Simulation summary

- Bi3 Li1 O12 Ra4 (No. 229): r2SCAN+SOC r2SCAN band gap with spin-orbit coupling 0.89 eV
- Ag2 P1 S4 Sb1 (No. 8): r2SCAN+SOC r2SCAN band gap with spin-orbit coupling 1.36 eV